* reaction Ni(iPr-amd)2(g) → Ni(s) + 2 CH3CH(CH3)NCHCH3(g) + 2 C2H2(g) + 2 HCN(g) + 3 H2(g), iPr-amd: N,N'-diisopropylacetamidinate: ωB97M(2) with measured sublimation enthalpies (remark: the same calculation in ωB97M-V missed its lab check) ΔH_298K for the reaction 8.22 eV